Computed values

GGA-PBEsol run on tetragonal Hg₂SeTe (I-42d) finished: lowest Γ-point phonon frequency excluding acoustic modes (imaginary reported as negative) = 18.30 cm⁻¹
r²SCAN run on L10 PdCu (remark: without LO-TO splitting) finished: ω_max(Γ) = 214 cm⁻¹